Simulation summary

With r2SCAN meta-GGA, we obtain for Sc3Ni2In3 in No. 189 an imaginary dielectric function ε_2 (interband only) at 3 eV of 12 and an imaginary dielectric function ε_2 (interband only) at 5 eV of 7.4. Calculations on Y2Ni3RhSi4 in P-4m2 with r2SCAN meta-GGA yield an imaginary dielectric function ε_2 (interband only) at 0.5 eV of 35, an imaginary dielectric function ε_2 (interband only) at 0.75 eV of 31, an imaginary dielectric function ε_2 (interband only) at 1 eV of 26, an imaginary dielectric function ε_2 (interband only) at 1.25 eV of 22, an imaginary dielectric function ε_2 (interband only) at 1.5 eV of 19 and an imaginary dielectric function ε_2 (interband only) at 2 eV of 14. With r2SCAN meta-GGA, we obtain for Y6GaSi2 in Immm an imaginary dielectric function ε_2 (interband only) at 0.5 eV of 43, an imaginary dielectric function ε_2 (interband only) at 0.75 eV of 28, an imaginary dielectric function ε_2 (interband only) at 1 eV of 23, an imaginary dielectric function ε_2 (interband only) at 1.25 eV of 25, an imaginary dielectric function ε_2 (interband only) at 1.5 eV of 24 and an imaginary dielectric function ε_2 (interband only) at 2 eV of 19. With r2SCAN meta-GGA, we obtain for Sc5Mg2Ag2Zn in No. 127 an imaginary dielectric function ε_2 (interband only) at 3 eV of 8.0 and an imaginary dielectric function ε_2 (interband only) at 5 eV of 11.